{"compound": "Nb4W2Ta3Mo", "space_group": "Amm2", "method": "PET-OMat-S (machine-learned potential)", "formation energy from the elements [eV per atom]": -0.04}
{"compound": "(110) LiSn surface", "space_group": "P2/m", "system": "10.8 Å film", "method": "DFT-LDA", "WF [eV]": 4.04}
{"compound": "ordered Sn0.2Si0.3Ge0.5", "space_group": "Cm", "method": "r2SCAN meta-GGA", "calculated largest energy gap near the Fermi level [eV]": 0.484, "calculated energy separation between the highest filled and lowest empty states [eV]": 0.484}
{"compound": "W3MoTe3Se5", "space_group": "Pm", "method": "GGA-PBE", "remark": "doubtful: it includes the strain energy of another functional's geometry", "formation energy from the elements [eV per atom]": -0.33}
{"compound": "(110) PtNiSi2 surface", "space_group": "P4mm", "system": "6.9 Å film", "method": "DFT-LDA", "surface energy [J m-2]": 1.04}
{"compound": "(11-20) Al2CTe surface", "space_group": "R3m", "system": "9.0 Å film", "method": "GGA-PBEsol", "calculated energy band gap [eV]": 0.43}
{"compound": "ZnO", "space_group": "F-43m", "observed": "band gap 3.27 eV (zinc blende)", "method": "HSE06 hybrid DFT", "calculated energy band gap [eV]": 2.28}
{"compound": "ordered Mg0.6Zn0.4O", "space_group": "Immm", "method": "GGA-PBEsol", "lattice parameter a [Å]": 2.998, "lattice parameter b [Å]": 4.233, "c lattice constant [Å]": 14.98}